vanadium(III) nitride (P-6m2), lithium diffusing interstitially / RPBE on r²SCAN geometries (remark: not checked against measurements; a structure wasn't relaxed in its final electronic state) / migration barrier (along [001]): 3.46 eV / upper bound on the migration barrier (in all three dimensions): 4.28 eV / solution energy at the highest saddle (against bulk Li): 6.80 eV
interstitial N hopping along the Σ5 (310)[001] symmetric tilt grain boundary in RuAl with the CsCl structure / DFT-PBEsol (remark: not checked against measurements) / migration barrier (along [001]): 0.88 eV / migration barrier (along [1-30]): 2.07 eV / migration barrier in the easiest direction minus the bulk's: -0.92 eV / migration barrier in the easiest direction minus the bulk's, plus the segregation energy: -1.61 eV
α-quartz germanium(IV) oxide, chlorine diffusing interstitially, path: the lowest for long-range travel along one line, charge -1 / DFT-HSE06 (remark: not checked against measurements) / migration barrier: 0.13 eV
tantalum diboride (P6/mmm), vacancy-assisted iron migration, on the Ta sublattice, in a pair with one Ta vacancy / optB86b-vdW on r²SCAN geometries (remark: not checked against measurements; an upper bound; activation energies built on it missed their lab check) / migration barrier (within the (001) plane): 4.71 eV / upper bound on the migration barrier (in all three dimensions): 6.69 eV / top of the highest hop in which the guest moves (above the lowest guest-vacancy pair): 1.72 eV
Ru-Al compound Ru2Al3 (I4/mmm), vacancy-assisted beryllium migration, on the Al sublattice, in a pair with one Al vacancy / RPBE on r²SCAN geometries (remark: not checked against measurements; activation energies built on it missed their lab check) / migration barrier (within the (001) plane): 0.85 eV / upper bound on the migration barrier (in all three dimensions): 3.21 eV / top of the highest hop in which the guest moves (above the lowest guest-vacancy pair): 0.85 eV
zinc-blende AlAs (F-43m), B migration by the interstitial mechanism, path: the lowest for long-range travel, charge -1 / DFT-PBEsol (remark: not checked against measurements) / migration barrier: 0.23 eV
iridium(IV) oxide (P4_2/mnm), vacancy-assisted yttrium migration, on the Ir sublattice, in a pair with one Ir vacancy / DFT-r2SCAN (remark: not checked against measurements; a structure wasn't relaxed in its final electronic state; activation energies built on it missed their lab check) / migration barrier (along [001]): 4.65 eV / upper bound on the migration barrier (in all three dimensions): 5.04 eV / top of the highest hop in which the guest moves (above the lowest guest-vacancy pair): 2.93 eV
niobium diboride (P6/mmm), aluminum diffusing interstitially / optB86b-vdW on r²SCAN geometries (remark: not checked against measurements) / migration barrier (within the (001) plane): 3.46 eV / upper bound on the migration barrier (in all three dimensions): 3.54 eV / solution energy at the highest saddle (against bulk Al): 11.30 eV / energy of the true interstitial above the lowest form, where it takes a host atom's site: 3.34 eV / migration barrier as a true interstitial, never resting on a host atom's site: 0.12 eV
Ta-vacancy hopping along the (10-12) twin boundary in WC-type TaN / DFT-r2SCAN (remark: not checked against measurements; the defect probably lies lower away from the boundary) / migration barrier (along [1-210]): 2.50 eV / migration barrier (along [10-1-1]): 3.44 eV / migration barrier in the easiest direction minus the bulk's: 0.45 eV / migration barrier in the easiest direction minus the bulk's, plus the segregation energy: -0.21 eV
Al (Fm-3m), Ag migration by the vacancy mechanism, on Al's site, paired with a vacancy of Al / PBEsol on r²SCAN geometries (remark: not checked against measurements) / migration barrier (in all three dimensions): 0.59 eV / top of the highest hop in which the guest moves (above the lowest guest-vacancy pair): 0.53 eV / solute-vacancy binding energy (positive if they attract): 0.04 eV
dinickel silicide (Pnma), molybdenum diffusing interstitially, cell setting with b < a < c / PBEsol on r²SCAN geometries (remark: not checked against measurements; the whole cell distorts, so it may depend on the cell's size) / migration barrier (along [010]): 1.92 eV / migration barrier (in all three dimensions): 2.21 eV / solution energy at the highest saddle (against bulk Mo): 5.96 eV
tantalum disilicide (P6_222), tin diffusing interstitially / optB86b-vdW on r²SCAN geometries (remark: not checked against measurements) / migration barrier (along [001]): 2.22 eV / upper bound on the migration barrier (in all three dimensions): 2.62 eV / solution energy at the highest saddle (against bulk Sn): 7.68 eV
nickel monoaluminide (Pm-3m), vacancy-assisted calcium migration, starting from an Ca_Ni–V_Ni pair, whose minimum-energy arrangement puts Ca on the Al sublattice / RPBE on r²SCAN geometries (remark: not checked against measurements; an upper bound; activation energies built on it missed their lab check) / migration barrier (in all three dimensions): 2.46 eV / top of the highest hop in which the guest moves (above the lowest guest-vacancy pair): 0.60 eV
tantalum heminitride (P-31m), vacancy-assisted potassium migration, on the Ta sublattice, in a pair with one Ta vacancy / optB86b-vdW on r²SCAN geometries (remark: not checked against measurements; activation energies built on it missed their lab check) / migration barrier (within the (001) plane): 4.95 eV / upper bound on the migration barrier (in all three dimensions): 5.20 eV / top of the highest hop in which the guest moves (above the lowest guest-vacancy pair): 4.36 eV
the W adatom on Si/W-terminated C11b WSi2(110), ideal cut / DFT-PBEsol (remark: the same calculation in r2SCAN missed its lab check on pure metals' adatoms; its lowest form is W on Si's site plus Si adatom; this ideal face wouldn't be stable in equilibrium) / migration barrier (along [-110]): 2.19 eV / migration barrier counted from the lowest metastable state on its path (along [-110]): 0.34 eV / migration barrier (across [-110]): 2.16 eV / migration barrier counted from the lowest metastable state on its path (across [-110]): 0.32 eV
nickel monosilicide (Pnma), antimony diffusing interstitially, cell setting with b < a < c / DFT-r2SCAN (remark: not checked against measurements) / migration barrier (along [010]): 1.94 eV / migration barrier (in all three dimensions): 2.42 eV / solution energy at the highest saddle (against bulk Sb): 6.75 eV
Ni2Al3 (P-3m1), Ca migration by the vacancy mechanism, on Al's site, paired with a vacancy of Al / PBEsol on r²SCAN geometries (remark: not checked against measurements; activation energies built on it missed their lab check) / migration barrier (within the (001) plane): 2.70 eV / upper bound on the migration barrier (in all three dimensions): 3.05 eV / top of the highest hop in which the guest moves (above the lowest guest-vacancy pair): 2.72 eV
Ti2CN (I4_1/amd), iron diffusing interstitially, ordered phase of the alloy / RPBE on r²SCAN geometries (remark: not checked against measurements) / migration barrier (along [100]): 0.30 eV / migration barrier (in all three dimensions): 0.97 eV / solution energy at the highest saddle (against bulk Fe): 6.11 eV
Si surface vacancy on MnP-structured PdSi(001) with Si termination, bulk-terminated, minimum-surface-energy termination / RPBE (remark: the same calculation in r2SCAN missed its lab check on pure metals' adatoms; its lowest form is 2 × Si vacancy plus Si adatom; a lower path may exist; a lower form of the defect may exist; may depend on the cell's size; may not be converged with the cell's size; this ideal face wouldn't be stable in equilibrium) / migration barrier (along [010]): 1.17 eV / migration barrier counted from the lowest metastable state on its path (along [010]): 0.67 eV / saddle-point energy relative to the unreconstructed defect (along [010]): 1.07 eV / migration barrier (across [010]): 1.17 eV / migration barrier counted from the lowest metastable state on its path (across [010]): 1.07 eV
titanium(III) nitride (Fm-3m), vacancy-assisted hafnium migration, on the Ti sublattice, in a pair with one Ti vacancy / RPBE on r²SCAN geometries (remark: not checked against measurements; activation energies built on it missed their lab check) / migration barrier (in all three dimensions): 4.39 eV / top of the highest hop in which the guest moves (above the lowest guest-vacancy pair): 4.39 eV
zinc-blende ZnS (F-43m), Ti migration by the vacancy mechanism, path: the lowest for long-range travel, on Zn's site, paired with a vacancy of Zn, charge 0 / DFT-HSE06 (remark: not checked against measurements) / migration barrier: 1.20 eV
diffusion of the interstitial C along the coincidence interface of C54 TiSi2(001) with bcc Ta(110), matched at 6:15 surface cells, rotated by 10.7°, Ta strained by 1.6% and 0.2%, with a the shortest axis and c the longest / DFT-r2SCAN (remark: this method missed its lab check; an idealized interface; the defect probably lies lower away from the interface) / migration barrier (along [110]): 1.82 eV / migration barrier (in the plane, perpendicular to [110]): 1.82 eV / migration barrier in the easiest direction minus the bulk's: 0.84 eV / migration barrier in the easiest direction minus the bulk's, plus the segregation energy: -2.36 eV
zirconium(IV) silicate (I4_1/amd), copper diffusing interstitially, path: the lowest for long-range travel along one line, charge +2 / DFT-HSE06 (remark: not checked against measurements) / migration barrier: 0.31 eV / migration volume (positive if pressure raises the barrier): 0.9 Å³
divanadium nitride (P-31m), vacancy-assisted iridium migration, substituting for V, as a complex with a vacant V site / DFT-r2SCAN (remark: not checked against measurements; activation energies built on it missed their lab check) / migration barrier (within the (001) plane): 2.61 eV / upper bound on the migration barrier (in all three dimensions): 3.45 eV / top of the highest hop in which the guest moves (above the lowest guest-vacancy pair): 2.03 eV
alpha-beryllium monoxide, vacancy-mediated chlorine diffusion on the oxygen sublattice, path: the lowest for long-range travel within one plane, charge +3 / DFT-r2SCAN (remark: the pair may not be bound; not checked against measurements) / migration barrier: 2.46 eV
dimolybdenum nitride (I4_1/amd), lithium diffusing interstitially / DFT-r2SCAN (remark: not checked against measurements; the host's order may not be its lowest; the perfect host can distort, which makes this less sure; the ideal crystal is unstable in this method) / migration barrier (in all three dimensions): 0.31 eV / solution energy at the highest saddle (against bulk Li): 3.44 eV
niobium nitride Nb4N3 (I4/mmm), vacancy-assisted lithium migration, on the Nb sublattice, in a pair with one Nb vacancy / optB86b-vdW on r²SCAN geometries (remark: not checked against measurements; activation energies built on it missed their lab check) / migration barrier (within the (001) plane): 3.38 eV / upper bound on the migration barrier (in all three dimensions): 4.23 eV / top of the highest hop in which the guest moves (above the lowest guest-vacancy pair): 1.56 eV
substitutional Mn–V_Al pair diffusion along the Σ3 (112)[1-10] symmetric tilt grain boundary in CsCl-type IrAl / DFT-PBEsol (remark: not checked against measurements) / migration barrier (along [1-10]): 2.45 eV / migration barrier (along [11-1]): 3.48 eV / migration barrier in the easiest direction minus the bulk's: -0.67 eV / migration barrier in the easiest direction minus the bulk's, plus the segregation energy: -0.24 eV
zirconium(III) nitride (Fm-3m), rhenium diffusing interstitially / DFT-r2SCAN (remark: not checked against measurements) / migration barrier (in all three dimensions): 1.18 eV / solution energy at the highest saddle (against bulk Re): 11.23 eV
zirconium(IV) carbide (Fm-3m), vacancy-assisted silicon migration, on the C sublattice, in a pair with one C vacancy / PBEsol on r²SCAN geometries (remark: not checked against measurements; activation energies built on it missed their lab check) / migration barrier (in all three dimensions): 2.56 eV / top of the highest hop in which the guest moves (above the lowest guest-vacancy pair): 2.56 eV
MoN (Pnma), Cd migration by the vacancy mechanism, on Mo's site, paired with a vacancy of Mo, axes b < c < a / PBEsol on r²SCAN geometries (remark: not checked against measurements; the perfect host can distort, which makes this less sure; a structure wasn't relaxed in its final electronic state; activation energies built on it missed their lab check) / migration barrier (along [010]): 3.44 eV / upper bound on the migration barrier (within the (100) plane): 3.58 eV / upper bound on the migration barrier (in all three dimensions): 3.85 eV / top of the highest hop in which the guest moves (above the lowest guest-vacancy pair): 0.40 eV
columbium carbide (Fm-3m), lithium diffusing interstitially / RPBE on r²SCAN geometries (remark: not checked against measurements; the ideal crystal is unstable in this method) / migration barrier (in all three dimensions): 1.58 eV / solution energy at the highest saddle (against bulk Li): 5.47 eV